Task: estimate the r2SCAN result for La3ZnAlS7 (space group P63).
Answer: ε_inf 6.13, ε_ion 9.19, refr. index 2.48, birefringence magnitude 0.091, below-gap reflectance 0.180 and electronic polarizability 42.2 Å³ per formula unit

Q: What does r2SCAN give for U2Cs2O7 (space group C2/m)?
A: The ε_inf is 3.71, the ε_ion is 9.03, the refr. index is 1.93, the birefringence magnitude is 0.252, the below-gap reflectance is 0.100 and the electronic polarizability is 24.8 Å³ per formula unit.

Q: What does r²SCAN+U and HSE06 give for AlFeF6 (space group R-3)?
A: The ε_inf is 2.20, the ε_ion is 4.14, the refr. index is 1.48, the birefringence magnitude is 0.009, the below-gap reflectance is 0.038 and the electronic polarizability is 6.36 Å³ per formula unit.

Task: estimate the HSE06 result for Cu3VSe4 (space group P-43m).
Answer: ε_inf 6.67, refr. index 2.58, birefringence magnitude 0.000, below-gap reflectance 0.195 and electronic polarizability 27.2 Å³ per formula unit

Experiment gives Pb3(AsO4)2 (P21/c) a refractive index of 2.14 (at 589 nm).
Task: estimate the r2SCAN result for Pb3(AsO4)2 (space group P21/c).
Answer: ε_inf 4.36, ε_ion 25.3, refr. index 2.09, birefringence magnitude 0.074, below-gap reflectance 0.124 and electronic polarizability 25.2 Å³ per formula unit

Q: What does r2SCAN give for BaCuSi2P3 (space group P21/m)?
A: The ε_inf is 9.54, the ε_ion is 5.82, the refr. index is 3.09, the birefringence magnitude is 0.617, the below-gap reflectance is 0.261 and the electronic polarizability is 27.0 Å³ per formula unit.

Q: What does r²SCAN+U and HSE06 give for BaFe2P2O8 (space group P1)?
A: The ε_inf is 3.13, the ε_ion is 6.84, the refr. index is 1.77, the birefringence magnitude is 0.085, the below-gap reflectance is 0.077 and the electronic polarizability is 16.0 Å³ per formula unit.

Task: estimate the HSE06 result for YKGeS4 (space group P21).
Answer: ε_inf 4.39, refr. index 2.10, birefringence magnitude 0.269, below-gap reflectance 0.125 and electronic polarizability 22.0 Å³ per formula unit

Task: estimate the r2SCAN result for NbTaSnO6 (space group Cm) (remark: has imaginary modes).
Answer: ε_inf 4.79, refr. index 2.19, birefringence magnitude 0.228, below-gap reflectance 0.139, electronic polarizability 17.8 Å³ per formula unit and largest ωLO among the polar modes 883 cm-1

Task: estimate the HSE06 result for fluoride garnet In2Li3Na3F12.
Answer: ε_inf 1.93, refr. index 1.39, birefringence magnitude 0.000, below-gap reflectance 0.027 and electronic polarizability 14.1 Å³ per formula unit

Task: estimate the r2SCAN result for Cs2Al2O9As2 (space group P-1).
Answer: ε_inf 2.53, ε_ion 3.81, refr. index 1.59, birefringence magnitude 0.022, below-gap reflectance 0.052 and electronic polarizability 21.5 Å³ per formula unit

Q: What does HSE06 give for orthorhombic TaAgO3?
A: The ε_inf is 5.33, the refr. index is 2.31, the birefringence magnitude is 0.010, the below-gap reflectance is 0.156 and the electronic polarizability is 8.54 Å³ per formula unit.